DFT results

According to PBEsol, LaPtAg [Cmcm] has a rigidity modulus of 27 GPa and a Young's modulus of 73 GPa. According to r2SCAN, a (11-21)-oriented surface of SrRh6As4 [P-6m2] has a surface energy σ of 1.27 J m-2. According to r²SCAN+rVV10, BaLa2O4 [Pnma] has a formation enthalpy of -3.49 eV atom⁻¹. At the evGW0 level, SrY2Se4 [Pnma] shows a calculated electronic band gap of 3.06 eV. According to r²SCAN+rVV10, a (211)-oriented surface of NbW3 [Fm-3m] has a vacuum work function of 4.19 eV. At the isotropic Eliashberg theory in r²SCAN level, YCu6In6 [Immm] shows an isotropic Eliashberg T_c (r2SCAN, SOC-corrected where applicable) of 0.0 K. According to r2SCAN, ordered Mg0.25Cd0.25Zn0.5O [I-42m] has an aa component of the lattice thermal conductivity tensor at 300 K (BTE with r2SCAN force constants) of 15.38 W/mK, a r2SCAN lattice thermal conductivity κ_L in the b direction at 300 K from the phonon Boltzmann equation of 15.38 W/mK, a κ_L along c at 300 K (r2SCAN-BTE) of 11.81 W/mK, a Λ_50 at 300 K (phonon BTE, r2SCAN) of 113.8 nm, a mean κ_lat at 300 K with no phonon–isotope scattering (r2SCAN phonon BTE) of 14.85 W/mK and a relative weight of four-phonon processes in the scattering of heat-conducting phonons at 300 K (r2SCAN Boltzmann transport) of 9.0 %. At the r²SCAN's bands fitted to HSE06's (with spin-orbit coupling) level, AgCd2InS4 [Cm] shows an electronic band gap used (HSE06 hybrid functional, spin-orbit effects included) of 1.26 eV. According to r2SCAN, NaBa2ReO6 [I4/m] has a ρ of 6.72 g/cm3, a signed distance to the hull of all other phases (positive above) of -99 meV atom⁻¹ and a cohesive energy per atom of 5.52 eV atom⁻¹. According to r2SCAN, a (311)-oriented surface of Sc5As2 [C2/c] has a vacuum work function of 3.55 eV. According to r2SCAN, LiAg6F12 [R-3] has a formation enthalpy of -1.47 eV atom⁻¹. At the r²SCAN's bands fitted to HSE06's (with spin-orbit coupling) level, YBi3S6 [P21/m] shows an electronic band gap used (HSE06 hybrid functional, spin-orbit effects included) of 1.21 eV. At the r2SCAN level, Y2Tc2C3 [C2/m] shows a formation enthalpy of -0.45 eV atom⁻¹. According to HSE06, ScAl3N4 [Amm2] (temperature: 300) has a κ_ph at 300 K along the most thermally conductive direction, from the BTE at the HSE06 level of 122.04 W/mK, a mean lattice contribution to the thermal conductivity at 300 K with all elements monoisotopic (Boltzmann equation, HSE06) of 89.79 W/mK, a Γ_4ph/Γ_total of heat-carrying modes (300 K, BTE, HSE06) of 2.0 %, a phonon mean-free-path at a normalised accumulated thermal conductivity of 0.5 at 300 K (Peierls–Boltzmann equation, HSE06) of 91.1 nm, a BTE-calculated a-axis lattice thermal conductivity κ_L at T = 300 K at the HSE06 level of 122.04 W/mK and a κ_lat along the b axis at 300 K from the phonon Boltzmann equation in HSE06 of 74.28 W/mK. At the HSE06 level, Zn2GeS4 [I-4] shows a calculated E_g^dir of 3.11 eV, a bandgap calculated with spin–orbit coupling (SOC) of 3.08 eV, a ρ of 3.75 g/cm3 and a signed distance to the hull of all other phases (positive above) of 32 meV atom⁻¹. At the r²SCAN, intrinsic part, bands filled at 300 K level, BiGe2Te4 [Cmcm] shows an unconventional spin Hall conductivity (r²SCAN, spin polarisation along the spin flow) of 77 ħ/e S/cm and a spin-Hall conductivity (SHC) at the r²SCAN level of 123 ħ/e S/cm. At the HSE06 level, In2AlP3 [I-4m2] shows a κ_ph at 300 K along the most thermally conductive direction, from the BTE at the HSE06 level of 40.27 W/mK. At the r2SCAN level, GaNb3O9 [Pmc21] shows a ρ of 5.21 g/cm3, a signed distance to the hull of all other phases (positive above) of 90 meV atom⁻¹ and a cohesive energy per atom of 6.32 eV atom⁻¹. According to r²SCAN, of the electrons alone, at long wavelengths, magnesium telluride [F-43m] has an optical anisotropy Δn of 0.000 and a refractive index of 2.227. At the HSE06 level, tetragonal thallium monoselenide shows a calculated electronic band gap of 0.49 eV. Experiment gives TlSe (I4/mcm) a band gap of 0.74 eV (298 K). According to r2SCAN, a (210)-oriented surface of FeCo2B [Pnma] has a surface energy σ of 2.74 J m-2. According to r²SCAN+rVV10, a (011)-oriented surface of Hf2Sn [Pnma] has a vacuum work function of 4.20 eV. According to r²SCAN+rVV10, a (11-22)-oriented surface of Ta2Be3Zn [P63/mmc] has a surface energy σ of 3.01 J m-2. According to r2SCAN, Hf3MnPt12 [P4/mmm] has a volume of 15.8 Å³ per atom.